Calculated properties

rev-vdW-DF2 run on the reaction BHF* → BH* + F* on Mo(110) (remark: this method missed its lab check) finished: activation barrier relative to the adsorbed reactant = 1.14 eV
optB88-vdW//rev-vdW-DF2 run on reaction cyclo[C(CH3)(O)CHCHCHCH]* → (MeCp)* + O* on Ru(0001) (remark: the same calculation in rev-vdW-DF2 missed its lab check) finished: activation barrier relative to the adsorbed reactant = 0.14 eV